Crystal, Functional, Remark, Mass density (ρ) [g/cm³], Mean coordination number (MCN), Average bond length d_avg [Å], Energy of formation from the elements [eV/atom]
amorphous W35Ni30P20B15, r²SCAN, a learned potential made the glass, 12.01, 10.9, 2.543, -0.0930